Task: estimate the r²SCAN result for SrHg2In2 [I4/mmm].
Answer: formation energy -0.4 eV/atom

Task: estimate the AM05 result for Sc3Cu2Zn [No. 123] (remark: doubtful: it includes the strain energy of another functional's geometry).
Answer: formation energy -0.3 eV/atom